- La2Al2SiGeO10 (C2): DFT-HSE06 (remark: doubtful: the cell and its end members may not have kept one structure) enthalpy of mixing ΔH_mix from the C2/c end members LaAlGeO5 and LaAlSiO5 2.854 meV per atom